Simulation summary

MoSTe, sheet by PBE+D3(BJ) (remark: doubtful) => electron affinity 3.3 eV
Bi2SeTe2, nanosheet, bilayer, 180° twist, Te on top of Te by revPBE+D3(BJ) (remark: doubtful) => electron affinity 4.8 eV
GaSe (gallium(II) selenide), nanosheet, two monolayers in the same orientation, selenium above selenium by PBEsol+D3(BJ) => electron affinity 3.6 eV
PtTe2, sheet, two layers, turned 180°, Te over Te by HSE06@PBE => electron affinity 4.2 eV
WSeTe, nanosheet, two monolayers stacked with a 180° twist, tellurium over hollow sites by PBE+D3(BJ) (remark: doubtful) => electron affinity 4.3 eV
BiSbSTe2, nanosheet, parallel bilayer, Te-on-Sb stacking by PBE+D3(BJ) (remark: doubtful) => electron affinity 5.4 eV
PtS2 (platinum(IV) sulfide), nanosheet, bilayer, 180° twist, S on top of S by DFT-PBE => electron affinity 4.7 eV
GeSb2Se4, nanosheet by DFT (LDA) (remark: doubtful) => electron affinity 5.7 eV
ordered In0.5Ga0.5S, nanosheet, 180°-twisted bilayer, S-on-Ga stacking by PBE+D3(BJ) (remark: doubtful) => electron affinity 4.3 eV
HfS2 (hafnium disulphide), nanosheet, two monolayers in the same orientation, sulfur above sulfur by HSE06@PBE => electron affinity 4.9 eV
PbI2, sheet by PBE+D3(BJ) => electron affinity 3.7 eV
SiSSe, nanosheet, 180°-twisted bilayer, Se-on-Si stacking by PBE+D3(BJ) (remark: doubtful) => electron affinity 5.5 eV
InS (indium monosulfide), nanosheet, two monolayers stacked with a 180° twist, sulfur over hollow sites by vdW-DF-cx => electron affinity 4.6 eV
ordered GaTe0.5Se0.5, nanosheet, parallel bilayer, Se-on-Te stacking by HSE06@PBE (remark: doubtful) => electron affinity 3.5 eV
SnS2 (tin(IV) sulfide), nanosheet, two monolayers in the same orientation, sulfur above sulfur by r²SCAN+rVV10 => electron affinity 5.3 eV
InSe (indium monoselenide), nanosheet, two monolayers stacked with a 180° twist, selenium over hollow sites by hybrid DFT (HSE06) => electron affinity 4.3 eV
ScBiSe2Te, nanosheet by DFT (LDA) (remark: doubtful) => electron affinity 4.1 eV
Cd2AsI, nanosheet by HSE06@PBE => electron affinity 3.6 eV
GeC (germanium carbide), nanosheet, 180°-twisted bilayer, C-on-Ge stacking by DFT-PBE => electron affinity 3.0 eV
ordered In0.5Ga0.5Se, nanosheet, parallel bilayer, Se-on-Ga stacking by PBE+D3(BJ) (remark: doubtful) => electron affinity 4.3 eV
GaS (gallium(II) sulfide), nanosheet, bilayer, 180° twist, S on top of S by rSCAN => electron affinity 3.8 eV
VS2, sheet by rSCAN => electron affinity 5.9 eV
WTe2 (tungsten telluride), nanosheet by DFT-PBE => electron affinity 3.6 eV
SnBiSbTe4, nanosheet, 180°-twisted bilayer, Te-on-Sb stacking by PW91 (remark: doubtful) => electron affinity 4.4 eV
HfSSe, sheet, two layers, turned 180°, S over S by PBE0@PBE => electron affinity 4.4 eV
Bi2Te3 (bismuth(III) telluride), nanosheet, 2L, θ = 180°, Te aligned over a deeper Te atom by r²SCAN+rVV10 => electron affinity 4.4 eV
BiSbSe3, nanosheet, two stacked monolayers, same orientation, selenium above deeper-lying selenium by PBE+D4 (remark: doubtful) => electron affinity 5.0 eV